DFT results

manganese(II) selenate (Cmcm, no. 63), spins alternating (001) planes; PBE; net moment: 0.00 μB/atom
MnFe3 (P2/m), +1.12% shear strain between [001] and [010]; LDA (VWN); net moment: 1.70 μB/atom